Calculated properties

Task: estimate the WC result for O5TaV in No. 31 (+1.6% biaxial (010) strain at constant perpendicular cell length).
Answer: calculated bandgap energy 1.52 eV

Q: What does PET-OMat-S (machine-learned potential) give for KNaSi7 in P3m1?
A: The elastic modulus C44 is 20.08 GPa.

Task: estimate the HSE result for MgNaSb in No. 129.
Answer: calculated direct band gap 1.732 eV

Q: What does GGA-PBE give for AsGaInP in No. 31 (+1% biaxial strain parallel to (001))?
A: The a is 4.181 angstrom, the length of lattice vector b is 8.352 angstrom, the c-axis lattice parameter is 5.792 angstrom, the mass density is 4.770 g/cm3, the nearest-neighbor distance averaged over all atoms is 2.465 angstrom and the minimum distance from As to its nearest neighbors is 2.502 angstrom.

Q: What does GGA-PBEsol give for Ni3Pd2RuSi3 in No. 38 (+3% biaxial (001) strain at constant perpendicular cell length)?
A: The nearest-neighbor distance averaged over all atoms is 2.355 angstrom, the minimum distance from Si to its nearest neighbors is 2.284 angstrom and the distance from Si to its farthest first-shell neighbor is 2.650 angstrom.

Q: What does SevenNet-0 (machine-learned potential) give for Al3Ir2Mn3 in No. 187 (uniaxial strain ε = +1% along [0001])?
A: The mean atomic volume is 15.6 Å3/atom.

Q: What does GGA-PBE give for GaHgInTe4 in No. 82 (+1.5% biaxial strain parallel to (001)) (remark: without LO-TO splitting)?
A: The highest phonon wavenumber at q = 0 (without LO–TO splitting) is 193 1/cm.

Task: estimate the MACE-MPA-0 (machine-learned potential) result for AgGaHg2Y4 in No. 166 (remark: without LO-TO splitting).
Answer: highest phonon wavenumber at q = 0 (without LO–TO splitting) 127 1/cm

Task: estimate the PW91 result for HfO4V in No. 115 (at a pressure of 20 GPa).
Answer: magnetic moment per atom 0.17 μB per atom

Q: What does r²SCAN give for Al5CoCu in No. 8 (uniaxial strain ε = +1.2% along [010])?
A: The distance from Al to its farthest first-shell neighbor is 3.061 angstrom and the mean lateral strain ε_lat is -0.273 %.

Task: estimate the PBE+U result for EuO7Rb2Ta2 in No. 63.
Answer: mean atomic volume 15.6 Å3/atom

Task: estimate the GW (G₀W₀@PBEsol) result for rorisite (CaClF) in No. 129.
Answer: calculated bandgap energy 8.91 eV

Q: What does PET-OMat-S (machine-learned potential) give for Bi2ScFeO6 in R3 (+3% biaxial strain in the (11-20) plane, other dimensions held)?
A: The E(ε) − E(0) is 14.14 meV per atom and the direction-averaged in-plane stress σip (positive for tension) is 4.988 GPa.

Task: estimate the SevenNet-l3i5 (machine-learned potential) result for LaRbS6Ti2 in No. 123.
Answer: lowest optical phonon frequency at Γ (imaginary shown as negative) -93.05 1/cm

Q: What does PET-OMat-S+D3(BJ) (machine-learned potential) give for Ga2SSe in No. 156 (ordered P3m1 structure with 17% unlike-atom pairs)?
A: The formation enthalpy is -0.63 eV per atom.

Task: estimate the r²SCAN result for MoN6W5 in No. 44 (+3% biaxial strain parallel to (001)).
Answer: mean density of states in a window of roughly ±0.4 eV centred on EF 0.390 states/eV per atom, E(ε) − E(0) 41.16 meV per atom and direction-averaged in-plane stress σip (positive for tension) 19.73 GPa

Task: estimate the GGA-PBE result for Ti4NbN5 in C2/m (+2.25% biaxial strain in the (100) plane, other dimensions held).
Answer: mean density of states in a window of roughly ±0.2 eV centred on EF 0.465 states/eV per atom, E(ε) − E(0) 18.44 meV per atom and direction-averaged in-plane stress σip (positive for tension) 13.62 GPa

Task: estimate the GGA-PBEsol result for CdLi3 in No. 225 (remark: without LO-TO splitting).
Answer: highest phonon wavenumber at q = 0 (without LO–TO splitting) 354 1/cm

Task: estimate the LDA result for a two-dimensional (2D) nanosheet of CoFeO4.
Answer: magnetic moment per atom 0.50 μB per atom

Task: estimate the GGA-PBE result for Cu2GeP2Cl2 in Fmm2.
Answer: formation enthalpy -0.13 eV per atom

Task: estimate the SevenNet-0 (machine-learned potential) result for Ag5NiSn2 in No. 6.
Answer: shear modulus (VRH average) 8.90 GPa, VRH Young's modulus 25.73 GPa, Poisson's ratio (Hill) 0.445, longitudinal sound velocity vl (polycrystalline) 3.082 km/s, S-wave velocity of the polycrystalline material 0.971 km/s and Debye temperature derived from elastic moduli 124.8 K

Q: What does MACE-MPA-0 (machine-learned potential) give for HgSnS2 in P4/mmm?
A: The incompressibility is 53 GPa.

Q: What does GGA-PBEsol give for a two-dimensional (2D) nanosheet of GaIn2Se3 (uniaxial strain εxx = -1%, x ∥ shortest lattice vector)?
A: The electron affinity (EA) is 4.19 eV.

Q: What does LDA give for V2Pt3SSe9 in P3m1 (+2.25% shear strain between [0001] and [1-100])?
A: The magnetic moment per atom is 0.17 μB per atom.